| compound | case | theory | remark | result |
|---|---|---|---|---|
| bare (110) face of InP | surface In atom (bonded to 3 P, and to O of the adsorbate; 0.3 Å below the adsorbate-free surface's top heavy atom) beside reacted RuO4 (split into O3Ru (on In and P) and O (on In and P)), coverage 0.68 per nm² | r²SCAN on r²SCAN+rVV10 geometries | other products may be lower | Bader charge of In (ground state) 1.02 e; Bader charge of In (with the core hole, counting its charge) 1.19 e |
| Ti48Si12N40 as a non-crystalline solid | melt-quenched | r²SCAN on PBEsol geometries | a learned potential made the glass | rough share of the projected density of states at the Fermi level (on Ti) 90 %; rough share of the projected density of states at the Fermi level (on Si) 3 %; rough share of the projected density of states at the Fermi level (on N) 7 % |
| amorphous InGaZnO4 | In atom (neighbours O at 2.06, 2.08, 2.11, 2.18 and 2.18 Å; nearest metal Zn at 3.24 Å; 2.16 Å from the defect) at an O vacancy (charge +2; the missing O was bonded to 2 In and 2 Ga; nearest metals In at 2.2 Å, Ga at 2.3 Å, Ga at 2.4 Å, In at 2.7 Å and Ga at 3.3 Å) | HSE06 ΔSCF on r²SCAN geometries | not checked against measurements; a learned potential made the glass; without the cell's charged background, about 0.2 eV higher per unit of positive charge | core-level In 3d binding-energy shift (relative to its element's mean in the defect-free film) 0.42 eV |
| the reaction Si3H8* + F* → SiH3SiH2SiH2* + HF* on Si/Ti-terminated Ti5Si3(0001) | - | harmonic transition-state theory on r²SCAN+rVV10//rev-vdW-DF2 | the same calculation in rev-vdW-DF2 missed its lab check on barriers; run without spin, with rev-vdW-DF2's change with spin added; the program warned about an electronic state; an adsorbate has partly split; a much lower path may exist; only an estimate, as no saddle converged | log10 of the backward rate constant in s⁻¹ (300 °C, per site at unit coverages) 5.4 |